Calculated properties

Task: estimate the transition-state theory on ωB97M-V//PBE0-D3(BJ) result for the gas-phase reaction Cr(Me-amd)3 + H2O → Cr(OH)(Me-amd)2 + HMe-amd (Me-amd: N,N'-dimethylacetamidinato) (remark: not checked against measurements; the saddle lies below the separated products; a lower saddle may have been missed; the barrier from the reactants' complex may be much higher).
Answer: base-10 logarithm of the per-molecule reaction rate in s⁻¹ at 200 °C and p(co-reactant) = 100 Pa -1.4, base-10 logarithm of the per-molecule reaction rate in s⁻¹ at 300 °C and p(co-reactant) = 100 Pa -0.8 and base-10 logarithm of the per-molecule reaction rate in s⁻¹ at 400 °C and p(co-reactant) = 100 Pa -0.4

Q: What does transition-state theory on PBE0-D3(BJ) give for the gas-phase reaction Rh(iPr-amd)(chd) + NH3 → Rh(NH2)(chd) + HiPr-amd (chd: 1,3-cyclohexadiene, iPr-amd: N,N'-diisopropylacetamidinato) (remark: not checked against measurements; the saddle lies below the separated products; the barrier from the reactants' complex may be much higher)?
A: The base-10 logarithm of the per-molecule reaction rate in s⁻¹ at 200 °C and p(co-reactant) = 100 Pa is -2.0, the base-10 logarithm of the per-molecule reaction rate in s⁻¹ at 300 °C and p(co-reactant) = 100 Pa is 0.0 and the base-10 logarithm of the per-molecule reaction rate in s⁻¹ at 400 °C and p(co-reactant) = 100 Pa is 1.4.

Q: What does transition-state theory on CCSD(T)//PBE0-D3(BJ) give for the gas-phase reaction SiH2(NEt2)2 + HF → SiH2F(NEt2) + HNEt2 (remark: not checked against measurements; the reactants first form a complex; the barrier from the reactants' complex may be much higher)?
A: The base-10 logarithm of the per-molecule reaction rate in s⁻¹ at 200 °C and p(co-reactant) = 100 Pa is 0.8, the base-10 logarithm of the per-molecule reaction rate in s⁻¹ at 300 °C and p(co-reactant) = 100 Pa is 0.9 and the base-10 logarithm of the per-molecule reaction rate in s⁻¹ at 400 °C and p(co-reactant) = 100 Pa is 1.1.

Task: estimate the transition-state theory on PBE0-D3(BJ) result for the gas-phase reaction TiEt4 + H2S → TiEt3(SH) + C2H6 (remark: not checked against measurements; the barrier from the reactants' complex may be much higher).
Answer: base-10 logarithm of the per-molecule reaction rate in s⁻¹ at 300 °C and p(co-reactant) = 100 Pa -0.5 and base-10 logarithm of the per-molecule reaction rate in s⁻¹ at 400 °C and p(co-reactant) = 100 Pa -0.2